Computed values

Within DFT (r2SCAN), substitutional Fe on the Co site (Fe_Co) in Al4AgNiCo2 in C2/m (1/8 substitution) is found to have a substitution energy of -0.27 eV.